Calculated properties

Formula & Case & Functional & Remark & Result \\
\hline
O vacancy in the vicinity of the a-InGaZn4O7/a-HfO2 interface & 0.2 Å into the amorphous HfO2 from interface 1, total charge 0, reaction: the O vacancy + H2 → 2 H on its cations & HISS & one path at one site in one model; more than one step, with one saddle converged; not checked against measurements & apparent reaction barrier measured from the isolated neutral site and gaseous H2 1.00 eV \\
vacant O site near the amorphous HfO2/monolayer WSe2 interface & 2.0 Å into the amorphous HfO2 from interface 1, total charge 0, reaction: the O vacancy + H2 → 2 H on its cations & HSE06+D3(BJ) & one path at one site in one model; the H2 is bound to the site; a doubtful saddle; no saddle lies above both ends; not checked against measurements & apparent reaction barrier measured from the isolated neutral site and gaseous H2 -0.19 eV \\
vacant S site near the amorphous HfO2/monolayer WS2 interface & 1.5 Å into the monolayer WS2 from interface 1, total charge 0, reaction: the S vacancy + H2 → 2 H on its cations & HISS & one path at one site in one model; a lower spin state wasn't relaxed; not checked against measurements & apparent reaction barrier measured from the isolated neutral site and gaseous H2 0.89 eV \\
O vacancy in the vicinity of the a-InGa3Zn2O8/a-HfO2 interface & 1.0 Å into the amorphous HfO2 from interface 1, total charge 0, reaction: the O vacancy + H2 → 2 H on its cations & r2SCAN+rVV10 & one path at one site in one model; the H2 is bound to the site; not checked against measurements & apparent reaction barrier measured from the isolated neutral site and gaseous H2 -0.06 eV; relative energy of the final state (zero: separated neutral site and H2 gas molecule) -1.61 eV \\
regular B-N bond near the interface of h-BN on monolayer WSe2 & 1.9 Å into the h-BN from interface 1, total charge 0, reaction: among the atoms of B-N + H2, a step that breaks H-H and forms B-H and N-H & HSE06+D3(BJ) & one path at one site in one model; a more direct path may be much lower; may include a change elsewhere in the stack; not checked against measurements & apparent reaction barrier measured from the isolated neutral site and gaseous H2 2.97 eV \\
O vacancy in the vicinity of the a-InGaZnO4/a-SiO2 interface & 6.4 Å into the amorphous InGaZnO4 from interface 1, total charge 0, reaction: the O vacancy + H2 → 2 H on its cations & HISS & one path at one site in one model; not checked against measurements & apparent reaction barrier measured from the isolated neutral site and gaseous H2 1.60 eV; relative energy of the final state (zero: separated neutral site and H2 gas molecule) 0.05 eV \\
regular Si-O bond near the interface of SiO2 on Si0.75Ge0.25(001) strained to Si & 0.6 Å into the Si0.75Ge0.25 from interface 1, total charge 0, reaction: Si-O + H2 → Si-H + H-O & RPBE & one path at one site in one model; not checked against measurements & apparent reaction barrier measured from the isolated neutral site and gaseous H2 2.79 eV; relative energy of the final state (zero: separated neutral site and H2 gas molecule) 2.27 eV \\
regular Al-O bond near the interface of Al2O3 on GaN(0001) & 1.6 Å into the amorphous Al2O3 from interface 1, the Ga face, (0001), of GaN against Al2O3, total charge 0, reaction: among the atoms of Al-O + H2, a step that breaks Ga-O, O-Al and H-H and forms Ga-H and O-H & r2SCAN & one path at one site in one model; a more direct path may be much lower; not checked against measurements & apparent reaction barrier measured from the isolated neutral site and gaseous H2 1.73 eV \\
regular hafnium-oxygen bond near the interface of amorphous HfO2 on amorphous In3GaZn2O8 & 1.7 Å into the amorphous HfO2 from interface 1, total charge 0, reaction: among the atoms of Hf-O + H2, a step that breaks Zn-O and H-H and forms In-H, Zn-O and O-H & RPBE & one path at one site in one model; a more direct path may be much lower; not checked against measurements & apparent reaction barrier measured from the isolated neutral site and gaseous H2 1.11 eV \\
O vacancy close to the Si(001)/HfO2 interface & 0.3 Å into the amorphous HfO2 from interface 1, the upper (001) face of Si against HfO2, total charge 0, reaction: among the atoms of the O vacancy + H2, a step that breaks Si-H, Si-H and O-Hf and forms Si-H and Si-H & r2SCAN & one path at one site in one model; a more direct path may be much lower; not checked against measurements & apparent reaction barrier measured from the isolated neutral site and gaseous H2 1.04 eV \\
regular Si-O bond near the interface of HfO2/SiO2 on Si(001) & 1.7 Å into the amorphous SiO2 from interface 1, the upper (001) face of Si against SiO2, total charge 0, reaction: among the atoms of Si-O + H2, a step that breaks Hf-H and H-H and forms O-H and Si-H & HISS & one path at one site in one model; a more direct path may be much lower; not checked against measurements & apparent reaction barrier measured from the isolated neutral site and gaseous H2 2.86 eV \\
a regular Ge-Ge bond near the interface of GeO2 on Ge(001) & 1.1 Å into the Ge from interface 1, total charge 0, reaction: Ge-Ge + H2 → Ge-H + H-Ge & r2SCAN+rVV10 & one path at one site in one model; not checked against measurements & apparent reaction barrier measured from the isolated neutral site and gaseous H2 2.73 eV; relative energy of the final state (zero: separated neutral site and H2 gas molecule) 1.25 eV \\
an O vacancy near the interface of monoclinic HfO2(001) on amorphous SiO2 & 1.5 Å into the monoclinic HfO2 from interface 1, total charge 0, reaction: the O vacancy + H2 → 2 H on its cations & HSE06 & one path at one site in one model; the H2 is bound to the site; not checked against measurements & apparent reaction barrier measured from the isolated neutral site and gaseous H2 -0.07 eV; relative energy of the final state (zero: separated neutral site and H2 gas molecule) -1.44 eV \\
single oxygen vacancy near the interface between (100)-oriented orthorhombic Hf0.5Zr0.5O2 and the amorphous SiO2 beneath it & 0.7 Å into the orthorhombic Hf0.5Zr0.5O2 from interface 1, total charge 0, reaction: the O vacancy + H2 → 2 H on its cations & r2SCAN & one path at one site in one model; the H2 is bound to the site; a doubtful saddle; no saddle lies above both ends; more than one step, with one saddle converged; not checked against measurements & apparent reaction barrier measured from the isolated neutral site and gaseous H2 0.63 eV \\
oxygen vacancy (V_O) in the vicinity of the β-Ga2O3(-201)/amorphous Al2O3 interface & 6.0 Å into the β-Ga2O3 from interface 1, total charge 0, reaction: the O vacancy + H2 → 2 H on its cations & r2SCAN & one path at one site in one model; not checked against measurements & apparent reaction barrier measured from the isolated neutral site and gaseous H2 2.82 eV; relative energy of the final state (zero: separated neutral site and H2 gas molecule) 0.85 eV \\
a regular Al-O bond near the interface of amorphous Al2O3 on amorphous In3GaZn2O8 & 0.0 Å into the amorphous Al2O3 from interface 1, total charge 0, reaction: among the atoms of Al-O + H2, a step that breaks In-O, In-O, Zn-O, O-Al, O-Al, Al-O and H-H and forms Ga-H, Ga-O, In-H, Zn-O, Zn-O, O-Al, O-H and Al-O & r2SCAN & one path at one site in one model; a more direct path may be much lower; may include a change elsewhere in the stack; not checked against measurements & apparent reaction barrier measured from the isolated neutral site and gaseous H2 3.21 eV \\